Computed values

HSE06 run on monoclinic Mg2As2S4BrCl (#8) (remark: doubtful) finished: electron effective mass m* = 0.41 mₑ
MS2 run on tetragonal Ag2SrSe2 (#139) finished: electron effective mass m* = 0.13 mₑ
LDA run on tetragonal AlInNa2S4 (#82) finished: electron effective mass m* = 0.28 mₑ
HSE06 run on rhombohedral RbSbTe2 (#160) finished: electron effective mass m* = 0.16 mₑ